Simulation summary

compound	symmetry	case	theory	remark	result
NaAlAs	C2/m	with the lattice vectors of NaInAs	HSE06	-	calculated min. direct gap 1.076 eV
Ga2Al2BAs5	R3m	-	SevenNet-0 (machine-learned potential)	without LO-TO splitting	highest Γ-point phonon frequency 526 cm-1
calcium thiosilicate	P21/m	with the lattice vectors of Sr2SiS4	GLLB-SC	-	m_e* 0.94 m_0
C12H10Cl2ZnN2O4	P-1	ε_[100] = -1.5%, uniaxial	rVV10	doubtful: the cell isn't fully relaxed	calculated VBM–CBM gap 2.08 eV
Sr4ZnCdO6	C2/m	pressure: 2 GPa	PBEsol	-	volume 15.1 Å³ per atom
MgGa2Se2S2	C2	-	MS2	-	m_e* 0.21 m_0
CuV2Se4	C2/m	-	r2SCAN	-	volume 17.9 Å³ per atom
TaPd9Ga2	I4/mmm	ordered, space group I4/mmm, 67% unlike pairs	r2SCAN	-	mass density 11.91 g/cm3; average distance from each atom to its closest neighbor 2.724 Å; cell parameter a 5.520 Å; c 23.39 Å